Computed values

LDA predicts that the (101) surface of MgTaNbO6 in P-421m (8.4 Å film) has a theoretical minimum vertical band gap of 2.842 eV.
PBE+D3(BJ) gives a sheet of Bi1 Sb1 Te3 in No. 160 (3 layers thick) a theoretical minimum vertical band gap of 0.348 eV.
revPBE gives As1 P2 Sb3 Sr3 Zn6 in No. 157 a near-Fermi-level density of states (DOS, window half-width ≈ 0.4 eV) of 0.053 states/eV per atom and a formation energy referenced to the P3m1 phases of SrZn2AsSb and SrZn2PSb of -0.241 meV per atom.
r2SCAN gives Bi2 Cl5 F1 in No. 139 (remark: doubtful: the cell and its end members may not have kept one structure) a formation energy referenced to the Pm-3m phases of BiF3 and BiCl3 of 14.41 meV per atom.